{"formula": "HfZr2N3", "sg": "I4/mmm", "xc": "GGA-PBEsol", "cell parameter a [angstrom]": 3.205, "unit-cell edge length c [angstrom]": 13.61, "crystallographic density Dx [g/cm3]": 9.575, "mean nearest-neighbour (NN) spacing [angstrom]": 2.242}
{"formula": "hexagonal close-packed elemental ruthenium", "case": "at 3 GPa", "experiment": "Ru (P63/mmc) at ambient pressure: a = 2.71 Å (surface lattice constant of (0001)), density = 12.36 g/cm³ (298 K, X-ray)", "xc": "GGA-PBEsol", "cell parameter a [angstrom]": 2.681, "unit-cell edge length c [angstrom]": 4.238, "crystallographic density Dx [g/cm3]": 12.72, "mean nearest-neighbour (NN) spacing [angstrom]": 2.624, "minimum distance from Ru to its nearest neighbors [angstrom]": 2.624, "distance from Ru to its farthest first-shell neighbor [angstrom]": 2.681}
{"formula": "body-centered tetragonal indium metal", "case": "at 1 GPa", "experiment": "In (tetragonal, I4/mmm) at ambient pressure: a = 3.253 Å", "xc": "GGA-PBEsol", "remark": "doubtful: the cell's symmetry or starting geometry may have kept it from a lower structure", "cell parameter a [angstrom]": 3.343, "unit-cell edge length c [angstrom]": 4.483, "mean nearest-neighbour (NN) spacing [angstrom]": 3.258, "minimum distance from In to its nearest neighbors [angstrom]": 3.258, "distance from In to its farthest first-shell neighbor [angstrom]": 3.343}
{"formula": "calcium dicarbide-I", "experiment": "a = 3.87, c = 6.37 Å (C11 tetragonal), density = 2.3 g/cm³", "xc": "r²SCAN", "cell parameter a [angstrom]": 3.873, "unit-cell edge length c [angstrom]": 6.406, "crystallographic density Dx [g/cm3]": 2.216, "mean nearest-neighbour (NN) spacing [angstrom]": 1.695}